Within transition-state theory on rev-vdW-DF2//r2SCAN+rVV10, the reaction [C6H6N]* + WCl5 → Cl* + [C6H6N]WCl4 at a full inhibitor layer of aniline (bound by aniline → C6H6N* + ½ H2; 4.5 per nm²) on clean (100) surface of TiN (1.78 nm² cell, gas at 10 Pa) (remark: not checked against measurements; from a constrained structure, not a true saddle; the top may be a constrained point on the way into the layer; with estimated vibrations) is found to have a log10 of the reaction probability per collision (400 °C) of -17.1. MoO2Cl2 adsorbed on a full inhibitor layer of butylphosphonic acid (bound by BuPO3H2 → PC4H10O3* + ½ H2; 4.8 per nm²) on bare Pt(111) slab (1.67 nm² cell, gas at 10 Pa) was studied in transition-state theory on rev-vdW-DF2//r2SCAN+rVV10 (remark: not checked against measurements; with estimated vibrations), where its log10 of the equilibrium fractional coverage by the intact molecule, ignoring reactions (400 °C) equals -9.6. The reaction C5H13O3Si* + H2 → C5H14O3Si + H* at a full inhibitor layer of trimethoxy(propyl)silane (bound by Si(nPr)(OMe)3 + H* → SiC5H13O2* + CH4O; 2.0 per nm²) on model native oxide of W: a-WO3, 4.1 OH nm⁻² (1.46 nm² cell, gas at 10 Pa) was studied in transition-state theory on r2SCAN+rVV10 (remark: this method missed its lab check on layers' densities and losses; one patch of a glass that a learned potential made; the reference surface relaxed to a lower form), where its log10 of the reverse rate constant in s⁻¹ (250 °C) equals 7.9 and its log10 of the reaction probability per collision (250 °C) equals -22.8. The reaction Ru(dmbd)(CO)3 → Ru(dmbd)(CO)2* + CO (Ru(dmbd)(CO)3 = tricarbonyl(2,3-dimethylbutadiene)ruthenium) on OH/H-terminated Si(100)-(2×1) (one of each per dimer, all OH on the same side of the dimer row) (1.18 nm² cell) was studied in r2SCAN+rVV10, where its Ru-O distance at the transition state (a bond that the reaction forms) equals 2.59 Å, its Ru-C distance at the transition state (a bond that the reaction breaks) equals 2.56 Å, its lower bound on the transition state's imaginary frequency equals 101 cm-1 and its zero-point correction to the transition-state energy (relative to the separated reactants) equals -0.03 eV. Within transition-state theory on optB88-vdW//r2SCAN+rVV10, MoO2Cl2 adsorbed on a full inhibitor layer of hexanethiol (bound by HexSH → C6H13S* + ½ H2; 5.9 per nm²) on bare Mo(110) slab (1.54 nm² cell, gas at 10 Pa) (remark: not checked against measurements; it binds more strongly between the inhibitors; with estimated vibrations) is found to have a log10 of the equilibrium fractional coverage by the intact molecule, ignoring reactions (400 °C) of -8.1. The reaction Hf(NO3)4 → HfN4O12* (with its ring open) at a full inhibitor layer of aniline (bound by aniline → C6H6N* + ½ H2; 2.7 per nm²), less one molecule per cell, on bare W(110) slab (1.48 nm² cell) was studied in rev-vdW-DF2//r2SCAN+rVV10 (remark: not checked against measurements; other bonds change too), where its reaction energy (from the separated reactants to the adsorbed products) equals -8.98 eV. Within transition-state theory on r2SCAN+rVV10, the reaction [C3H7O]* + HfCl4 → Cl* + [C3H7O]HfCl3 at a full inhibitor layer of isopropanol (bound by iPrOH → C3H7O* + ½ H2; 3.4 per nm²) on bare Cu(111) (1.48 nm² cell, gas at 10 Pa) (remark: not checked against measurements; an upper limit; with estimated vibrations) is found to have a log10 of the net rate per site in s⁻¹, ignoring competing reactions (150 °C) of 4.2, a log10 of the net rate per site in s⁻¹, ignoring competing reactions (250 °C) of 4.1 and a log10 of the net rate per site in s⁻¹, ignoring competing reactions (350 °C) of 4.1. Within transition-state theory on optB88-vdW//r2SCAN+rVV10, the reaction [C6H6O3P]* + HfCl4 → Cl* + [C6H6O3P]HfCl3* at a full inhibitor layer of phenylphosphonic acid (bound by PhPO3H2 + OH* → PC6H5O3* + H* + H2O; 3.3 per nm²) on a-HfO2 slab with 6.7 surface OH per nm² (1.19 nm² cell, gas at 10 Pa) (remark: not checked against measurements; from a constrained structure, not a true saddle; one patch of a glass that a learned potential made; the top may be a constrained point on the way into the layer; the top of the way in, as none of the reaction's own was located; with estimated vibrations) is found to have a Arrhenius activation energy of the reaction from the adsorbed state (250 °C) of 0.62 eV, a log10 of the rate constant of the reaction from the adsorbed state in s⁻¹ (250 °C) of 7.5 and a log10 of the forward rate per site in s⁻¹, ignoring the reverse reaction (250 °C) of 3.8. The reaction N-H* + HfCp(NMe2)3 → N-Hf(C5H5)(NMe2)2* + HNMe2 (HfCp(NMe2)3 = (cyclopentadienyl)tris(dimethylamido)hafnium) on β-Si3N4(0001) with 6.0 Si-H and 6.0 NH per nm² (1.50 nm² cell, gas at 10 Pa) was studied in transition-state theory on ωB97M-V//r2SCAN+rVV10 (remark: r2SCAN+rVV10 missed its lab check on sticking probabilities), where its Arrhenius activation energy of the reaction from the adsorbed state (250 °C) equals 1.60 eV, its log10 of the rate constant of the reaction from the adsorbed state in s⁻¹ (250 °C) equals -6.1, its log10 of the reverse rate constant in s⁻¹ (250 °C) equals 9.5 and its log10 of the reaction probability per collision (250 °C) equals -16.9. Within HSE06-D3(BJ)//r2SCAN+rVV10, the reaction O-H* + CoCp(CO)2 → O-Co(CO)2* + CpH (CoCp(CO)2 = dicarbonyl(cyclopentadienyl)cobalt) at a full inhibitor layer of (dimethylamino)trimethylsilane (bound by SiMe3(NMe2) + H* → SiC3H9* + C2H7N; 2.8 per nm²), less one molecule per cell, on amorphous SiO2 with 4.1 OH per nm² (1.45 nm² cell) (remark: not checked against measurements; one patch of a glass that a learned potential made; the slab has a lower form) is found to have a transition-state energy (relative to the separated reactants) of 1.81 eV, an activation barrier (from the adsorbed state) of 2.49 eV, a shift of the transition-state energy by the inhibitor (inhibited less uninhibited surface, each at its best site) of 0.77 eV, a reaction energy (from the separated reactants to the adsorbed products) of 0.98 eV and a reaction energy (from the separated reactants to the separated products) of 1.69 eV. Within transition-state theory on optB88-vdW//r2SCAN+rVV10, tricarbonyl(trimethylenemethane)ruthenium adsorbed on a full inhibitor layer of (dimethylamino)trimethylsilane (bound by SiMe3(NMe2) + H* → SiC3H9* + C2H7N; 2.8 per nm²) on native oxide of Co metal (wurtzite CoO(0001) model, 5.7 bridging OH groups per nm²) (1.40 nm² cell) (remark: not checked against measurements; this method nearly closes the oxide's gap; with estimated vibrations) is found to have a log10 of the rate constant of molecular desorption in s⁻¹ (150 °C) of 12.9. Within transition-state theory on optB88-vdW//r2SCAN+rVV10, the reaction Hf(NMe2)4 → C8H23HfN4* + H* (by C-H scission; Hf(NMe2)4 = tetrakis(dimethylamido)hafnium) at a full inhibitor layer of pentanenitrile (bound by BuCN → C5H8N* + ½ H2; 2.5 per nm²), less one molecule per cell, on bare Ru(0001) (1.57 nm² cell, gas at 10 Pa) (remark: not checked against measurements; a higher saddle may lie on the way; an unconfirmed saddle; assumes that the H is carried off; no path to this product was searched; with estimated vibrations) is found to have a log10 of the net rate per site in s⁻¹, ignoring competing reactions (150 °C) of 4.1, a log10 of the net rate per site in s⁻¹, ignoring competing reactions (250 °C) of 4.1 and a log10 of the net rate per site in s⁻¹, ignoring competing reactions (350 °C) of 4.0. Within transition-state theory on ωB97M-V//r2SCAN+rVV10, (cyclopentadienyl)tris(dimethylamido)hafnium adsorbed on H-terminated Si0.5Ge0.5(100)-(2×1) (one H per dimer atom) (1.22 nm² cell) (remark: not checked against measurements; one random arrangement of the alloy) is found to have a log10 of the rate constant of molecular desorption in s⁻¹ (150 °C) of 10.5 and a log10 of the rate constant of molecular desorption in s⁻¹ (250 °C) of 12.1. Within transition-state theory on HSE06-D3(BJ)//r2SCAN+rVV10, isopropoxodimethylaluminium adsorbed on a full inhibitor layer of (dimethylamino)trimethylsilane (bound by SiMe3(NMe2) + H* → SiC3H9* + C2H7N; 2.7 per nm²) on a-Al2O3 slab with 7.2 surface OH per nm² (1.11 nm² cell, gas at 10 Pa) (remark: not checked against measurements; one patch of a glass that a learned potential made; the slab has a lower form; with estimated vibrations) is found to have a log10 of the equilibrium fractional coverage by the intact molecule, ignoring reactions (250 °C) of -5.2. The reaction Ru(cymene)(chd·H)* + H2 → RuH(cymene)(chd·H)* + H* (with that H on an atom that held the fragment) on hydroxylated monoclinic ZrO2(-111), with 4.5 bridging OH per nm², carrying the product of O-H* + Ru(cymene)(chd) → O-Ru(cymene)(chd·H)* (1.33 nm² cell, gas at 10 Pa) was studied in transition-state theory on rev-vdW-DF2//r2SCAN+rVV10 (remark: not checked against measurements; a lower path may exist; the product can fall back, so it assumes a further step that takes 1 s; with estimated vibrations), where its log10 of the net rate per site in s⁻¹, ignoring competing reactions (150 °C) equals -12.3, its log10 of the net rate per site in s⁻¹, ignoring competing reactions (250 °C) equals -12.0, its log10 of the net rate per site in s⁻¹, ignoring competing reactions (350 °C) equals -11.8 and its log10 of the net rate per site in s⁻¹, ignoring competing reactions (450 °C) equals -11.6. The reaction Ru(C5H5)* + H2 → RuH* + CpH on amorphous Ta2O5 with 4.7 OH per nm², carrying the product of O-H* + RuCp2 → O-Ru(C5H5)* + CpH (1.27 nm² cell) was studied in optB88-vdW//r2SCAN+rVV10 (remark: not checked against measurements; from a constrained structure, not a true saddle; one patch of a glass that a learned potential made; the reference surface relaxed to a lower form; the slab has a lower form), where its transition-state energy (relative to the separated reactants) equals 0.36 eV.